{"compound": "Ge4Si7C", "space_group": "P3m1", "system": "+1.5% biaxial strain in the (0001) plane, other dimensions held", "method": "DFT-LDA", "calculated band gap [eV]": 0.0}
{"compound": "Cs₂UO₂I₄", "space_group": "No. 12", "method": "MACE-MPA-0 (machine-learned potential)", "lowest optical phonon at the zone centre (negative if imaginary) [cm⁻¹]": 23.40}
{"compound": "C₇H₉N", "space_group": "No. 15", "method": "B1WC", "calculated band gap [eV]": 4.9}
{"compound": "WPd₃", "space_group": "No. 223", "method": "DFT (PBEsol)", "volume [Å³ per atom]": 15}